transition-state theory on r2SCAN+rVV10 (no better than guessing on published processes) predicts that the initial uptake of bis(ethylcyclopentadienyl)ruthenium after the inhibitor butylphosphonic acid (100 Pa; a full layer wherever it stays) on TiN(111), with a full layer of O in the places of the next N, and H on one O in three versus methylated amorphous SiO2 (a model of SiOCH), with 2.8 Si-CH3 and 1.4 OH per nm² (precursor at 10 Pa) (remark: this method missed its lab check on sticking probabilities; first steps on ideal surfaces, not a film's selectivity; one patch of a glass that a learned potential made; the limits are for a further step that takes 1 s or no time; the slab may have a lower form; this approach missed its lab check on selectivity; uptake on oxidised TiN is rough) has a lower-bound estimate of the decadic logarithm of the uptake-rate ratio of oxidised TiN to SiOCH at 150 °C of 2.3 and an upper bound on log10(rox-TiN/r_SiOCH) at 150 °C of 18.9.